Calculated properties

We ran PBEsol on the band of the Si-O stretch of O bonded to In and Si (one mode per cell) at the reacting site after the step O-H* + InMe3 → O-InMe2* + CH4 on α-cristobalite SiO2(101) with 4.9 single silanols per nm² (1.6 nm² cell) (remark: not checked against measurements; the product may have lower forms; rough, from few k-points) and found that its infrared intensity (per cell, summed over both in-plane directions) is 130 km/mol.

We ran r²SCAN+rVV10 on the band of the N-C stretch of CH2 bonded to C and N (mixed with the N-C stretch of CH3 bonded to N; skeletal bend at Hf bonded to three N and Si; 3 modes per cell) at the reacting site after the step Si-H* + Hf(NEtMe)4 → Si-Hf(NEtMe)3* + HNEtMe on H-terminated Si(111) (one H per surface Si atom) (cell covering 1.2 square nanometres) (remark: not checked against measurements; this method's intensities are noisy on Si and Ge, and weak ones by twofold or more; the product may have lower forms) and found that its infrared intensity (per cell, field normal to the surface) is 13 km/mol.